DFT results

Crystal, Space group, System, Functional, Remark, Result
ordered In0.75Al0.25As, P-43m, "interstitial N, alloy with an ordered atomic arrangement", r²SCAN+rVV10, -, Bader charge of the N atom (defect charge +1) -1.72 e; Bader charge of the N atom (defect charge -1) -1.78 e
product complex of the vapor-phase ligand redistribution Ta(CH3)3Cl2 + BH3 → TaH(CH3)2Cl2 + BH2CH3, -, multiplicity: singlet, ωB97X-D3(BJ), -, Ta-H Mayer bond order (longer additional bond between the two reactants) 0.30; total Hirshfeld charge on the first reactant's atoms 0.05 e
the reaction CF2O* → CF2* + O* on Ru(0001), -, -, rev-vdW-DF2, this method missed its lab check, activation barrier from the adsorbed reactant 0.73 eV; energy of the transition state relative to the gas-phase reactant -0.15 eV
F⁻-induced Si–O scission of Si(NH2)(OH)2-OSiH3 (SiON cluster model) in water, -, "3 additional explicit water molecules, 1 M etchant, associative mechanism", DLPNO-CCSD(T)/CBS//B3LYP-D4 plus ωB97M-V/SMD solvation, this method missed its lab check; the change with temperature is unreliable, "log10 of the Eyring rate per bond in s⁻¹ (80 °C, 1 mol/L of etchant) 1.6"
"4H-SiC(0001), with one H on each top Si atom", -, "reaction Si-H* + MoO2Cl2 → Si-Cl* + MoHO2Cl, 0.98 nm² cell, gas at 10 Pa", transition-state theory on optB88-vdW//r²SCAN+rVV10, r2SCAN+rVV10 missed its lab check on sticking probabilities; on the hexagonally stacked one of this polytype's two terraces; with estimated vibrations, "log10 of the net rate per site in s⁻¹, ignoring competing reactions (150 °C) -16.1; log10 of the net rate per site in s⁻¹, ignoring competing reactions (250 °C) -13.1; log10 of the net rate per site in s⁻¹, ignoring competing reactions (350 °C) -11.1; log10 of the net rate per site in s⁻¹, ignoring competing reactions (450 °C) -9.6"
W((CH3)3CN) on the W(110) surface, -, -, rev-vdW-DF2, a bond is so stretched that an adsorbate may be little more than its pieces; a ligand is bound by another atom than usual, net Bader charge on the adsorbate -1.08 e; work function change on adsorption (one adsorbate per 1.14 nm²) -1.03 eV; highest harmonic wavenumber of the adsorbate 3001 cm-1
the reaction RhCl(PF3)* → Rh(PF3)* + Cl* on Si-terminated MnP-type RhSi(011) (axes b < a < c), -, -, r²SCAN+rVV10//rev-vdW-DF2, the same calculation in rev-vdW-DF2 missed its lab check, activation barrier from the adsorbed reactant 0.43 eV
reaction of MoI4(g) with 2 H2(g) to give Mo(s) and 4 HI(g), -, -, r²SCAN+rVV10//rev-vdW-DF2, "this method missed its lab check, putting depositions too far uphill", electronic reaction energy 1.35 eV; reaction free energy with each gas at 1 bar (200 °C) 0.62 eV; reaction free energy with each gas at 1 bar (300 °C) 0.48 eV; reaction free energy with each gas at 1 bar (400 °C) 0.36 eV
gaseous CuS⁻, -, "singlet, anion of: copper monosulfide", ωB97X-D3(BJ), -, zero-point energy 0.027 eV; harmonic wavenumber 438 cm-1
underdense amorphous InGaZnO4 of density 5.53 g/cm³, -, "In atom (with a share of the trapped electrons; neighbours O at 2.20, 2.24, 2.26 and 2.34 Å; nearest metal Zn at 2.70 Å; 3.88 Å from the defect) at interstitial H (charge -1; as a hydroxyl; nearest metals In at 2.5 Å, In at 2.7 Å, Ga at 2.9 Å, In at 3.0 Å and Ga at 3.0 Å)", LAK on r²SCAN geometries, "such values missed their lab check, which had only other elements; a learned potential made the glass; it may ionize in a larger cell; metals trap two of the electrons, and in HSE06 such forms are almost never as stable as charge +1", quadrupole coupling C_Q of ¹¹⁵In -202 MHz; field-gradient asymmetry η 0.43
iridium (Ir), Fm-3m, "interstitial F, lowest-energy site, F coordinated by 4 Ir, F from HF with H2 released", RPBE on rescaled r²SCAN geometries, not checked against measurements, solution energy (without zero-point energy) 7.20 eV; solution energy (with zero-point energy from r2SCAN) 7.18 eV
"Ce-doped Pca21 ZrO2, 12.5% of cation sites, with (100)-layered dopants occupying adjacent cation planes in sequence", -, "stress-free Zr28Ce4O64 supercell, lowest-barrier unconstrained polarization reversal pathway found in 32 f.u.", HSE06 on r²SCAN+rVV10 geometries, -, calculated band gap (at the transition state) 3.98 eV
amorphous Ga-Zn-O with Ga:Zn = 2:1, -, "O atom (bonded to 2 Ga and 1 Zn; 2.90 Å from the defect) at an O vacancy holding one H (charge -1; as H on metal; the missing O was bonded to 3 Ga; nearest metals Ga at 1.8 Å, Ga at 2.4 Å, Ga at 2.5 Å, Ga at 2.6 Å and Zn at 3.0 Å)", HSE06 on r²SCAN geometries, "such values missed their lab check; a learned potential made the glass; metals trap two of the electrons, and in HSE06 such forms are almost never as stable as charge +1", quadrupole coupling C_Q of ¹⁷O -5.33 MHz
amorphous Si3N4 with surface densities of 4.3 NH2 and 4.3 NH per nm², -, "reaction Mo(CO)6 → MoC6O6(NH2)* (in which the surface's Si-N bond parts, with what it took from the surface in brackets) at a full inhibitor layer of acetic acid (bound by AcOH + NH2* → C2H3O2* + NH3; 4.3 per nm²), at a gas pressure of 10 Pa, in a 1.16 nm² simulation cell", transition-state theory on rev-vdW-DF2//r²SCAN+rVV10, not checked against measurements; its edge-sharing tetrahedra may be unusually reactive; one patch of a glass that a learned potential made; the slab has a lower form; with estimated vibrations, "log10 of the net rate per site in s⁻¹, ignoring competing reactions (150 °C) -15.5; log10 of the net rate per site in s⁻¹, ignoring competing reactions (250 °C) -12.6; log10 of the net rate per site in s⁻¹, ignoring competing reactions (350 °C) -11.1"
ZrO2 with the monoclinic P21/c structure and dual cation substitution by Gd (12.5%) and Nb (12.5%), -, "relaxed lattice parameters and positions (zero stress), one Zr24Gd4Nb4O64 SQS, no configurational averaging", DFT (r2SCAN), not checked against measurements, energy relative to the polar Pca21 phase -23.7 meV per formula unit
the gas-phase dissociative ionization e⁻ + C2H5 → C2H4⁺ + H + 2 e⁻, -, parent molecule: ethyl radical, PBE0-D3(BJ)//ωB97X-D3(BJ), not checked against measurements, thermochemical threshold energy at 0 K 11.87 eV